Within HSE06, La on Zr's site next to La on Zr's site in monoclinic ZrO2 (P21/c) (charge -1, spin 1/2, about C1 symmetry, nucleus: Zr with 7 O at 2.07 to 2.20 Å, 2.18 Å from the atom with the most spin) (remark: this charge is never the stable one; the isotropic part is numerically unsure by about 3 MHz; the isotropic part lacks core polarization) is found to have a principal ⁹¹Zr hyperfine value (smallest in size) of 10.1 MHz, a principal ⁹¹Zr hyperfine value (middle in size) of 11.5 MHz and a principal ⁹¹Zr hyperfine value (largest in size) of 12.4 MHz.